Calculated properties

## Mo₂LiSbO₈ in C2/c, No. 15
r2SCAN results
field gradient Vzz (Li): -0.048 ×10²¹ V/m²
field gradient's asymmetry (Li): 0.64
quadrupole coupling size (Li): 0.047 MHz
highest NQR line (Li): 0.025 MHz
field gradient Vzz (Mo): -10.4 ×10²¹ V/m²
field gradient's asymmetry (Mo): 0.54

## Al₂MgSc₃ in P4/mmm, No. 123
r2SCAN results
resistivity times mean free path along worst axis: 28.8 ×10⁻¹⁶ Ω m²

## Zr3Zn2Ga4 in C2/m
r2SCAN results
interband ε2 (0.5 eV): 57
interband ε2 (0.75 eV): 29
interband ε2 (1 eV): 23
interband ε2 (1.25 eV): 23
interband ε2 (1.5 eV): 23
interband ε2 (2 eV): 18

## IrLaPN in P4/nmm, No. 129
r2SCAN results
interband ε2 (3 eV): 6.5
interband ε2 (5 eV): 9.3

## ZnHfPN in R3̄m, No. 166
r2SCAN results
field gradient Vzz (Hf): 3.95 ×10²¹ V/m²
field gradient's asymmetry (Hf): 0.00
quadrupole coupling size (Hf): 322 MHz
highest NQR line (Hf): 69.0 MHz
field gradient Vzz (Zn): 4.15 ×10²¹ V/m²
field gradient's asymmetry (Zn): 0.00

## C16H20NiO10 in P-1
r²SCAN+rVV10 shifted to the HSE06 gap results
refractive index at long wavelengths: 1.79
electronic permittivity: 3.19
refractive index at 589 nm: 1.84
birefringence at long wavelengths: 0.450
birefringence at 589 nm: 0.540
Abbe number: 17

## Mg2Co2P in P4/mbm
r2SCAN results
largest spin moment within a sphere: 1.14 μB

## Zr5Ge2Te2 in Cmce
r2SCAN results
states at the Fermi level per eV per atom of its element (Zr 4d): 0.59
states at the Fermi level per eV per atom of its element (Ge 4s): 0.006
states at the Fermi level per eV per atom of its element (Ge 4p): 0.075
states at the Fermi level per eV per atom of its element (Te 5s): 0.008
states at the Fermi level per eV per atom of its element (Te 5p): 0.087